Q: What does r2SCAN give for melilite-type Sr2MnGe2O7?
A: The net magnetic moment is 0.00 μB per atom.

Task: estimate the r2SCAN result for Nb2MoBe2 in P4/mbm.
Answer: net magnetic moment 0.00 μB per atom

Task: estimate the HSEsol result for cubic SrCa3S4 in No. 221.
Answer: net magnetic moment 0.00 μB per atom

Q: What does r2SCAN give for cubic CsCuSO4 in No. 216?
A: The net magnetic moment is 0.00 μB per atom.

Q: What does r²SCAN+U give for tetragonal NiRuSbO6 in No. 102?
A: The net magnetic moment is 0.11 μB per atom.

Task: estimate the r²SCAN+rVV10 result for trigonal Y(OH)Se in No. 156.
Answer: net magnetic moment 0.00 μB per atom

Q: What does r2SCAN give for monoclinic MgCr3HfN5 in No. 11?
A: The net magnetic moment is 0.00 μB per atom.

Task: estimate the r2SCAN result for cubic LiMnRhAs in No. 216.
Answer: net magnetic moment 1.01 μB per atom

Task: estimate the r2SCAN result for Cs2PtAs2 in Cmcm.
Answer: net magnetic moment 0.00 μB per atom

Q: What does PBE give for CaGdAlO4 in C2/m?
A: The net magnetic moment is 0.00 μB per atom.

Task: estimate the r²SCAN+rVV10 result for trigonal TlAsO3 in No. 163.
Answer: net magnetic moment 0.00 μB per atom

Q: What does r2SCAN give for anti-Ruddlesden-Popper Ca4Sb2O in No. 139?
A: The net magnetic moment is 0.00 μB per atom.

Task: estimate the PBE result for orthorhombic silver copper sulfide in No. 62.
Answer: net magnetic moment 0.00 μB per atom

Task: estimate the rev-vdW-DF2 result for orthorhombic GaSbTe in No. 26.
Answer: net magnetic moment 0.00 μB per atom

Q: What does PBE give for TaOCl2 in C2/m?
A: The net magnetic moment is 0.00 μB per atom.

Task: estimate the PBE result for tetragonal KAg2PS4 in No. 121.
Answer: net magnetic moment 0.00 μB per atom